First-principles data

- adsorbate-free Ru(0001), Cl atom (bonded to 3 Ru of the surface) of reacted HfCp2Cl2 (split into C10H10ClHf (on Ru) and Cl (on Ru)), at a coverage of 0.99/nm²: RPBE ΔSCF on r2SCAN+rVV10 geometries (remark: not checked against measurements; other products may be lower) core-level Cl 2p3/2 binding-energy shift (relative to Cl bonded to Hf in gaseous HfCp2Cl2, after adding the adsorbate-free surface's work function) -0.25 eV
- adsorbate-free Cu(111), Cl atom (bonded to 3 Cu of the surface) of reacted ClF (split into F (on Cu) and Cl (on Cu)), at a coverage of 1.14/nm²: r2SCAN ΔSCF on r2SCAN+rVV10 geometries (remark: not checked against measurements; other products may be lower) Cl 2p3/2 binding energy shift relative to Cl bonded to F in gas-phase ClF (work function of the adsorbate-free surface added) -6.21 eV, Cl 2p3/2 initial-state shift vs. F-bound Cl in ClF(g), adsorbate-free surface work function added -1.79 eV, final-state term of ΔBE(Cl 2p3/2) vs. Cl bonded to F in gas-phase ClF, after adding the work function Φ of the adsorbate-free surface -4.42 eV
- adsorbate-free W(110), Cl atom (in C10H9ClHf; bonded to Hf, and to 2 W of the surface) of reacted HfCp2Cl2 (split into C10H9ClHf (on W), H (on W) and Cl (on W)), at a coverage of 0.88/nm²: PBEsol ΔSCF on r2SCAN+rVV10 geometries (remark: not checked against measurements; other products may be lower) core-level Cl 2p3/2 binding-energy shift (relative to Cl bonded to Hf in gaseous HfCp2Cl2, after adding the adsorbate-free surface's work function) 0.13 eV
- pristine NiSi(010) in the Pnma setting with b as the smallest lattice parameter, Cl atom (in BCl2; bonded to B, and to Ni of the surface) of reacted BCl3 (split into BCl2 (on Ni and Si) and Cl (on Si)), at a coverage of 0.89/nm²: PBEsol ΔSCF on r2SCAN+rVV10 geometries (remark: not checked against measurements; the thin slab distorts; the surface is metastable, as it has a lower form; other products may be lower) Cl 2p3/2 binding energy shift relative to Cl bonded to B in gas-phase BCl3 (work function of the adsorbate-free surface added) -3.42 eV
- adsorbate-free Mo(110), Cl atom (bonded to 3 Mo of the surface) of the adsorbed product of the step SiH2Cl2 → SiH2Cl* + Cl*, at a coverage of 0.89/nm²: RPBE ΔSCF on r2SCAN+rVV10 geometries (remark: not checked against measurements; the product may have lower forms) Cl 2p3/2 binding energy shift relative to Cl bonded to Si in gas-phase SiH2Cl2 (work function of the adsorbate-free surface added) -2.52 eV
- (0001) face of beta-Si3N4 bearing 6.0 NH2 and 6.0 NH species per square nanometre, Cl atom (in Cl3Zr; bonded to Zr; accepting an H bond from N; one of 2 alike) of the adsorbed product of the step N-H* + ZrCl4 → N-ZrCl3* + HCl, at a coverage of 0.67/nm²: HSE06 ΔSCF on r2SCAN+rVV10 geometries (remark: not checked against measurements; the product may have lower forms) E_B(Cl 2p3/2) − E_B(Cl 2p3/2, Cl bonded to Zr in ZrCl4 gas) -4.49 eV
- adsorbate-free Co(0001), Cl atom (bonded to 3 Co of the surface) of reacted SiHCl3 (split into Cl2Si (on Co), H (on Co) and Cl (on Co)), at a coverage of 1.19/nm²: r2SCAN ΔSCF on r2SCAN+rVV10 geometries (remark: not checked against measurements; other products may be lower) Cl 2p3/2 binding energy shift relative to Cl bonded to Si in gas-phase SiHCl3 (work function of the adsorbate-free surface added) -2.97 eV, Cl 2p3/2 initial-state shift vs. Si-bound Cl in SiHCl3(g), adsorbate-free surface work function added 0.37 eV, final-state term of ΔBE(Cl 2p3/2) vs. Cl bonded to Si in gas-phase SiHCl3, after adding the work function Φ of the adsorbate-free surface -3.34 eV
- clean RuAl(110) surface, Cl atom (bonded to Si) of intact adsorbed SiHCl3, at a coverage of 1.00/nm²: PBEsol ΔSCF on r2SCAN+rVV10 geometries (remark: not checked against measurements; at best metastable, as a reacted form is lower; the hole is probably overscreened in this small cell; a charge-transfer final state, so the main line may lie higher) Cl 2p3/2 binding energy shift relative to Cl bonded to Si in gas-phase SiHCl3 (work function of the adsorbate-free surface added) -1.17 eV
- bare amorphous InGaZnO4, Cl atom (bonded to Si, and to Zn of the surface) of intact adsorbed Si2Cl6, coverage 0.86 per nm²: PBEsol ΔSCF on r2SCAN+rVV10 geometries (remark: not checked against measurements; one small patch, and a learned potential made the glass; at best metastable, as a reacted form is lower) E_B(Cl 2p3/2) − E_B(Cl 2p3/2, Cl bonded to Si in Si2Cl6 gas) -0.70 eV
- amorphous SiO2 surface at a coverage of 4.1 OH per nm², Cl atom (in a molecule with no bond to the surface; bonded to Hf) of intact adsorbed HfCp2Cl2, at a coverage of 0.69/nm²: HSE06 ΔSCF on r2SCAN+rVV10 geometries (remark: not checked against measurements; one small patch, and a learned potential made the glass; the surface is metastable, as it has a lower form) core-level Cl 2p3/2 binding-energy shift (relative to Cl bonded to Hf in gaseous HfCp2Cl2) -0.15 eV
- bare CoSi2(111), ending in a Si-Co-Si trilayer, Cl atom (bonded to Si and Co of the surface) of reacted Si2Cl6 (split into Cl5Si2 (on Co) and Cl (on Co and Si)), coverage 0.91 per nm²: RPBE ΔSCF on r2SCAN+rVV10 geometries (remark: not checked against measurements; other products may be lower) Cl 2p3/2 binding energy shift relative to Cl bonded to Si in gas-phase Si2Cl6 (work function of the adsorbate-free surface added) -2.52 eV
- clean Si(100)-p(2×2) surface with asymmetric dimers, Cl atom (in Cl4Ta; bonded to Ta; one of 3 alike) of reacted TaCl5 (split into Cl4Ta (on Si) and Cl (on Si)), at a coverage of 0.85/nm²: r2SCAN ΔSCF on r2SCAN+rVV10 geometries (remark: not checked against measurements; other products may be lower; less sure, as electrons probably drifted into a level that the hole pulls down) core-level shift (CLS) of Cl 2p3/2 with respect to the mean over the distinct Cl atoms bound to Ta in the free TaCl5 molecule -1.83 eV, final-state (screening) part of the Cl 2p3/2 shift (relative to Cl bonded to Ta in gaseous TaCl5, the mean over its unlike such atoms) -1.98 eV
- amorphous HfO2 with 6.7 OH per nm², Cl atom (bonded to Si, and to Hf of the surface) of intact adsorbed SiMe3Cl, coverage 0.84 per nm²: HSE06 ΔSCF on r2SCAN+rVV10 geometries (remark: not checked against measurements; one small patch, and a learned potential made the glass) chemical shift ΔE_b of the Cl 2p3/2 photoelectron line against Si-bonded Cl in trimethylsilyl chloride vapour -0.65 eV
- clean α-Al2O3(0001) slab, Cl atom (bonded to Al of the surface; Cl-surface Al 2.12 Å) of the adsorbed product of the step HfCl3* → HfCl2* + Cl* (earlier: HfCl4 dissociates at its bond to Cl), at a coverage of 0.73/nm²: HSE06 ΔSCF on r2SCAN+rVV10 geometries (remark: not checked against measurements; the product may have lower forms) E_B(Cl 2p3/2) − E_B(Cl 2p3/2, Cl bonded to Hf in HfCl4 gas) -3.38 eV
- hydroxylated m-ZrO2(-111) at a bridging OH coverage of 4.5 nm⁻², Cl atom (in Cl3Si; bonded to Si, and to Zr of the surface; one of 2 alike) of the adsorbed product of the step O-H* + SiCl4 → O-SiCl3* + HCl, at a coverage of 0.75/nm²: r2SCAN ΔSCF on r2SCAN+rVV10 geometries (remark: not checked against measurements; the product may have lower forms) E_B(Cl 2p3/2) − E_B(Cl 2p3/2, Cl bonded to Si in SiCl4 gas) -1.65 eV, initial-state term of ΔE_B(Cl 2p3/2) relative to Cl attached to Si in SiCl4 gas -0.33 eV, final-state term of ΔBE(Cl 2p3/2) vs. gas-phase SiCl4 (reference Cl bonded to Si) -1.32 eV
- bare TiN(100), Cl atom (bonded to Si, and to Ti of the surface; Cl-Si 2.24 Å, Cl-surface Ti 2.62 Å; one of 2 alike) of intact adsorbed Si2Cl6, coverage 0.86 per nm²: PBEsol ΔSCF on r2SCAN+rVV10 geometries (remark: not checked against measurements; partly dissociated, with a bond stretched by over 18%) Cl 2p3/2 binding energy shift relative to Cl bonded to Si in gas-phase Si2Cl6 (work function of the adsorbate-free surface added) -4.17 eV
- adsorbate-free Rh(111), Cl atom (bonded to B, and to Rh of the surface; one of 3 alike) of intact adsorbed BCl3, at a coverage of 1.01/nm²: RPBE ΔSCF on r2SCAN+rVV10 geometries (remark: not checked against measurements; at best metastable, as a reacted form is lower) Cl 2p3/2 binding energy shift relative to Cl bonded to B in gas-phase BCl3 (work function of the adsorbate-free surface added) -2.74 eV
- clean NiAl(110) surface, Cl atom (bonded to Ti, and to Al of the surface; one of 4 alike) of intact adsorbed TiCl4, at a coverage of 1.08/nm²: RPBE ΔSCF on r2SCAN+rVV10 geometries (remark: not checked against measurements) Cl 2p3/2 binding energy shift relative to Cl bonded to Ti in gas-phase TiCl4 (work function of the adsorbate-free surface added) -2.55 eV
- bare Al(111), Cl atom (in Cl2MoO2; bonded to Mo) of reacted MoO2Cl2 (split into ClMo (on Al), 2 × O (on Al) and Cl (on Al)), coverage 0.91 per nm²: r2SCAN ΔSCF on r2SCAN+rVV10 geometries (remark: not checked against measurements; other products may be lower) Cl 2p3/2 binding energy shift relative to Cl bonded to Mo in gas-phase MoO2Cl2 (work function of the adsorbate-free surface added) -4.32 eV, Cl 2p3/2 initial-state shift vs. Mo-bound Cl in MoO2Cl2(g), adsorbate-free surface work function added -1.82 eV, final-state term of ΔBE(Cl 2p3/2) vs. Cl bonded to Mo in gas-phase MoO2Cl2, after adding the work function Φ of the adsorbate-free surface -2.50 eV
- bare, unpassivated (001) surface of the C54 polymorph of TiSi2, Cl atom (bonded to Si; one of 2 alike) of intact adsorbed SiH2Cl2, at a coverage of 0.64/nm²: PBEsol ΔSCF on r2SCAN+rVV10 geometries (remark: not checked against measurements; the thin slab distorts; the surface is metastable, as it has a lower form; at best metastable, as a reacted form is lower) Cl 2p3/2 binding energy shift relative to Cl bonded to Si in gas-phase SiH2Cl2 (work function of the adsorbate-free surface added) -3.79 eV